Calculated properties

Within PBEsol+DMFT, ZrTaCo4 in #216 is found to have a largest persistent d-electron local moment in the paramagnet of 0.269 μB and a maximum short-time (τ = 0) d-shell moment of 1.499 μB.
A Pb-on-Ge substitution (Pb_Ge) (site 1 of 3) in La2Cu3GaGe4 in #115 (site fraction 1/16) was studied in DFT (r2SCAN), where its density of electronic states g(E) within roughly 0.4 eV on either side of the Fermi level equals 0.252 states/eV per atom.